DFT results

| Compound | Symmetry | Theory | αL (directional mean, 300 K, PBEsol) [×10⁻⁶ K⁻¹] | DFT-PBEsol average linear TEC in the range 300–1000 K [×10⁻⁶ K⁻¹] | Thermodynamic Gruneisen parameter γth from PBEsol at T = 300 K |
|---|---|---|---|---|---|
| BaC6 | R-3m | PBEsol, quasi-harmonic to first order | 4.7 | 6.0 | 0.92 |